Computed values

compound & symmetry & case & theory & remark & result \\
\hline
a-SiO2 with 4.1 surface OH sites per nm² & - & band of the rock of CH3 bonded to Si (the highest in wavenumber of 3 such; 3 modes per cell) at the reacting site after the step O-H* + SiMe3(OEt) → O-SiMe3* + EtOH, computational cell 1.5 nm² in area & rev-vdW-DF2 & such values missed their lab check in r2SCAN+rVV10; one small patch, and a learned potential made the glass; the product may have lower forms & intensity-weighted harmonic frequency ΣI_iω_i/ΣI_i 846 cm-1 \\
surface-hydroxylated α-Al2O3(0001) with bridge-bonded OH at an areal density of 15.3 nm⁻² & - & band of the bend of CH bonded to two C and Hf (mixed with the C-C stretch of CH bonded to two C and Hf; the 4th highest in wavenumber of 8 such; 3 modes per cell) at the reacting site after the step O-H* + Hf(MeCp)2Me(OMe) → O-Hf(MeCp)2(OMe)* + CH4, computational cell 1.4 nm² in area & r2SCAN+rVV10 & such values missed their lab check in r2SCAN+rVV10; the product may have lower forms & intensity-weighted harmonic frequency ΣI_iω_i/ΣI_i 1073 cm-1 \\
4H-SiC & P63mc & B on C's site next to Cl on C's site, 4H polytype, charge 0, C1 symmetry, local vibrational mode: the only one, mainly a stretch of Si-B & HSE06 at r2SCAN's lattice & may lie within the host's longitudinal optical band & harmonic vibrational frequency 984 cm-1 \\
clean Si(001)-2×1 & - & band of the wag of AsH2 bonded to Si (one mode per cell) at the reacting site after the step AsH3(g) → AsH2* + H* (at the two atoms of one dimer (bare Si and bare Si)), 2.4 nm² cell & rev-vdW-DF2 & the product may have lower forms & harmonic frequency 578 cm-1 \\
NH2/H-terminated AlN(10-10) (one NH2 on each surface Al, one H on each surface N) & - & band of the Al-N stretch of NH bonded to Al and Hf (mixed with the motion of the slab's own bonds; one mode per cell) at the reacting site after the step N-H* + Hf(NMe2)4 → N-Hf(NMe2)3* + HNMe2, computational cell 0.9 nm² in area & rev-vdW-DF2 & the product may have lower forms & harmonic frequency 796 cm-1 \\
m-HfO2(-111) surface without adsorbates & - & band of the skeletal bend at Mo bonded to Cl and four O (mixed with the skeletal bend at Hf bonded to seven O; one mode per cell) at the reacting site after the step MoO2Cl2 → MoO2Cl* + Cl*, computational cell 1.3 nm² in area & r2SCAN+rVV10 & such values missed their lab check in r2SCAN+rVV10; the product may have lower forms & harmonic frequency 488 cm-1 \\
diamond-cubic germanium & - & complex of substitutional S and interstitial O, at the measured lattice, charge 0, C1 symmetry, local vibrational mode: the highest of 4, an asymmetric Ge-O-Ge stretch & RPBE & - & vibrational wavenumber in the harmonic approximation using a cell with 64 sites and a single k point 770 cm-1 \\
β-Si3N4 & P63/m & interstitial H, charge +1, C3 symmetry, local vibrational mode: the 2nd highest of 3, a bend or wag of H across its bond to N, 2-fold degenerate & HSE06 at r2SCAN's lattice & - & harmonic vibrational frequency 1380 cm-1 \\
cubic Y2O3 & Ia-3 & Al on Y's site next to Zr on Y's site, charge -1, C1 symmetry, local vibrational mode: the only one found about its light atoms, mainly a stretch of O-Al & HSE06 at r2SCAN's lattice & its lab check passed, but had no case like this; the structure may be metastable in r2SCAN & harmonic vibrational frequency 650 cm-1 \\
HfSiO4 (hafnium(IV) silicate) & I41/amd, no. 141 & complex of N substituting for O and interstitial H, charge 0, C1 symmetry, local vibrational mode: the 2nd highest of 3, a bend or wag of H across its bond to N & DFT-r2SCAN & may lie within the host's longitudinal optical band & harmonic vibrational frequency 1159 cm-1; harmonic vibrational frequency with the defect's ¹⁴N replaced by ¹⁵N 1154 cm-1; harmonic wavenumber for ²⁸Si → ³⁰Si substitution at a site 1.70 Å from the N atom of the defect 1158 cm-1 \\
hydroxylated wurtzite ZnO(0001) slab carrying 5.6 bridging OH groups per square nanometer & - & band of the bend of OH bonded to three Zn (the higher in wavenumber of 2 such; 2 modes per cell) at the reacting site before the step O-H* + SiMe3(NMe2) → O-SiMe3* + HNMe2, computational cell 1.1 nm² in area & rev-vdW-DF2 & such values missed their lab check in r2SCAN+rVV10; the slab has an unscreened polarization field & intensity-weighted harmonic frequency ΣI_iω_i/ΣI_i 584 cm-1 \\
gaseous GeBrI2⁻ & - & singlet, anion of: bromodiiodogermyl radical & ωB97X-D3(BJ) & - & ω_1 (harmonic, 6 modes in ascending order) 60 cm-1; ω_2 (harmonic, 6 modes in ascending order) 68 cm-1; ω_3 (harmonic, 6 modes in ascending order) 90 cm-1; ω_4 (harmonic, 6 modes in ascending order) 204 cm-1; ω_5 (harmonic, 6 modes in ascending order) 211 cm-1; ω_6 (harmonic, 6 modes in ascending order) 246 cm-1 \\
hexagonal La2O3 & P-3m1 & N on O's site next to interstitial H, charge 0, at a 6-fold site of O, C3v symmetry, local vibrational mode: the 2nd highest of 2, a bend or wag of H across its bond to N, 2-fold degenerate & HSE06 at r2SCAN's lattice & - & harmonic vibrational frequency 783 cm-1 \\